| compound | symmetry | functional | bulk modulus [GPa] |
|---|---|---|---|
| Ba2Ag2AsP | P-6m2 | PET-MAD-S 1.6 (machine-learned potential) | 53 |
| MgLa3N | Pm-3m | HSE06 | 58 |